Computed values

DFT (PBEsol) run on Ba3GaO [Pm-3m] finished: mean atomic volume = 30.5 Å³ per atom
DFT (PBEsol) run on Ga2SbSe [P4/mmm, no. 123] finished: B_0 = 67 GPa
DFT-LDA run on Ba2CaAu [P4/mmm, no. 123] finished: ΔE_f = -0.28 eV/atom
AM05 run on Ba2NCl [R-3m, no. 166] finished: mean atomic volume = 27.2 Å³ per atom
r2SCAN meta-GGA run on TiIrCu [Cmcm, no. 63] (remark: without LO-TO splitting) finished: highest Γ-point phonon frequency = 293 cm-1
BEEF-vdW run on La2Ni2Sn [Immm, no. 71] finished: mean atomic volume = 22.9 Å³ per atom
DFT (PBEsol) run on Sr6STeSe4 [C2/m, no. 12], cell parameters taken from Ba6STeSe4 finished: calculated VBM–CBM gap = 2.20 eV
PBEsol+SOC run on CoNi2Cd3 [P4/mmm] finished: DOS within ~0.2 eV of E_F = 0.736 states/eV per atom
r2SCAN meta-GGA run on SrPdF6 [R-3m] finished: mean atomic volume = 13.1 Å³ per atom
DFT (PBEsol) run on MgZn2SSe2 [I-4m2, no. 119], (100) in-plane biaxial strain of +2% finished: strain energy = 6.061 meV per atom, mean in-plane stress σ_∥ (positive = tensile) = 2.230 GPa
HSE06 hybrid DFT run on Sr3FeCu2O6 [C2/m, no. 12] finished: mean atomic volume = 13.4 Å³ per atom
WC run on OsRuFe2P8 [C2/m, no. 12] finished: m_e* = 1.17 mₑ